DFT results

GGA-PBE predicts that orthorhombic TiIrSi2 in Pmc21 has an electronic density of states near the Fermi level (within about 0.2 eV) of 0.605 states/eV per atom.

r²SCAN gives a L21 Ru2FeSn(110) slab (8.7 Å thick layer) a calculated band-gap energy of 0.00 eV.

PET-OMat-S+D3(BJ) (machine-learned potential) gives orthorhombic Cd2Zn2Se3S in Fmm2 a polycrystalline shear modulus in the Voigt-Reuss-Hill approximation of 20.59 GPa, a VRH-averaged elastic modulus E of 55.25 GPa, a maximum phonon frequency at Γ (simulation cell) of 281.1 cm^-1 and an enthalpy of mixing ΔH_mix from the P-4m2 end members CdZnS2 and CdZnSe2 of 2.957 meV/atom.

MACE-MPA-0 (machine-learned potential) gives neutral antisite Cu on the Sb sublattice in tetragonal MgCuSb in I-4m2 (-1.5% biaxial (001) strain, 24-atom supercell, elemental reference states) a defect formation enthalpy ΔH_f of 1.33 eV.

GGA-PBE predicts that monoclinic Pb6TeS2Se3 in Cm (remark: doubtful) has a CBM effective mass of 0.19 m_0.

GGA-PBE gives an orthorhombic BC2N(110) slab in P2221 (7.7 Å thick layer) (remark: doubtful: it includes the strain energy of another functional's geometry) an E_surf of 2.87 J/m^2.

rigid-ion Morse (force field) predicts that ilmenite-type ZnSnO3 has an elastic stiffness c44 of 40.40 GPa.

PBE+D3(BJ) predicts that rhombohedral Ga3Al2PAs4 in R3m has a CBM effective mass of 0.07 m_0.

DFT-LDA gives a zinc-blende SnC(110) slab (3.6-Å-thick slab passivated with hydrogen) an ionization potential (IP) of 5.14 eV.

GGA-PBEsol predicts that neutral antisite B on the Si sublattice in tetragonal LiBSiO4 in I-4 (calculated in a cell of 35 atoms) has a M_tot per cell of 1 μB and a highest spin magnetic moment among all atomic sites of 0.152 μB.

WC gives S at the C position (next to 2 Cr, 3 Ti and 1 V) in triclinic Ti4VCrC4 in P-1 (1-in-12 replacement) (remark: doubtful: it includes the strain energy of another functional's geometry) a ΔE_sub of 0.39 eV.

GGA-PBE gives AgSbO3 in R-3c a theoretical density of 7.394 g/cm^3, a ⟨d_NN⟩ of 2.095 Å, a lattice parameter a of 5.593 Å and an average distance from Sb to its 6 nearest neighbors of 2.042 Å.

r2SCAN+rVV10 predicts that beta-MoSi2 (remark: doubtful: it includes the strain energy of another functional's geometry) has a ΔH_f of -0.46 eV/atom. Measurements on MoSi2 (I4/mmm) find a formation enthalpy of -134 kJ/mol (298 K).

GGA-PBE gives a sheet of FeS a WF of 4.86 eV.

GGA-PBE gives a rock-salt SrTe(110) slab (14.0 Å thick layer) (remark: doubtful: it includes the strain energy of another functional's geometry) an E_surf of 0.56 J/m^2.

GGA-PBEsol gives a neutral H interstitial in Na3Cr3GeO8 in P2/m (30-atom cell) a largest displacement of a host atom of 0.520 Å.

optB88-vdW predicts that a rhombohedral CoNi(10-10) slab in R-3m (3.5 Å thick layer) has an electronic density of states near the Fermi level (within about 0.2 eV) of 1.433 states/eV per atom, a spin polarisation in the vicinity of the Fermi level of -77.92 % and a highest spin magnetic moment among all atomic sites of 1.895 μB.

GGA-PBEsol gives Mn at the vanadium position in trigonal VMo3N4 in P-3m1 (1-in-4 replacement) (remark: doubtful) a ΔE_sub of 1.72 eV.

GGA-PBE gives a neutral Cs-on-Rb antisite in CsRbGeF6 in F-43m (36-atom cell) an average outward breathing displacement of the defect's nearest neighbours of 0.045 Å and a largest displacement of a host atom of 0.049 Å.

revPBE predicts that rhombohedral Au2CdHfSn2 in R3m has an electronic density of states near the Fermi level (within about 0.2 eV) of 0.229 states/eV per atom.

HSE predicts that Bi at the Ge position (site 1 of 3) in orthorhombic Ge3SiO8 in Pmmm (1-in-9 replacement) has a calculated largest gap near E_F of 1.844 eV and a calculated gap between the highest occupied and lowest unoccupied levels of 0.000 eV.

revPBE predicts that an orthorhombic Na2MnCl4(010) slab in Pbam (18.1 Å thick layer) has a highest spin magnetic moment among all atomic sites of 4.660 μB.

MS2 predicts that a hexagonal Cu2SnBi(11-20) slab in P-6m2 (8.5 Å thick layer) has a WF of 4.48 eV.

GGA-PBEsol predicts that monoclinic K4Se5S in Cm has a directional harmonic mean hole mass ⟨1/m_h*⟩⁻¹ of 1.635 m_0, a polycrystalline shear modulus in the Voigt-Reuss-Hill approximation of 10.50 GPa, a VRH-averaged elastic modulus E of 26.32 GPa, a maximum phonon frequency at Γ (simulation cell) of 326.9 cm^-1, an enthalpy of mixing ΔH_mix from the Cmc21 end members K2S3 and K2Se3 of 18.00 meV/atom and a Voigt-Reuss-Hill Poisson ratio ν_VRH of 0.253.